DFT results

| crystal | symmetry | theory | V/N [Å³ per atom] |
|---|---|---|---|
| RuAsTe | P2_1/c | r2SCAN+rVV10 | 19.7 |
| Sr2Pt | Pnma | r²SCAN | 31.2 |
| Ra2BaTiO5 | C2/m | r²SCAN | 17.6 |
| Hf5GaGe3 | P6_3/mcm | r²SCAN | 18.3 |
| TlBiF8 | Cmmm | optB86b-vdW | 15.5 |
| W3MoC4 | P-6m2 | r²SCAN | 10.4 |
| Ra2LaTaO6 | I4/m | r²SCAN | 16.8 |
| AcRuSn2 | P2_1/m | r²SCAN | 26.6 |